At the PBE+D4 level, NaKH₂O₂ in Pm, monoclinic (remark: doubtful: it includes the strain energy of another functional's geometry) shows a formation energy of -1.3 eV per atom.